DFT results

| Formula | Case | Functional | Remark | Atom-to-atom spread (1σ) of the initial-state Ga 1s shift [eV] | Most negative initial-state Ga 1s XPS chemical shift from the mean binding energy [eV] | Most positive initial-state Ga 1s chemical shift from the average binding energy of these gallium atoms [eV] |
|---|---|---|---|---|---|---|
| melt-quenched amorphous InGaZnO₄ (quench rate 3 K/ps) | 24 Ga atoms, defect-free, quenched sample 3 | DFT (r2SCAN) | not checked against measurements; a learned potential made the glass | 0.28 | -0.60 | 0.64 |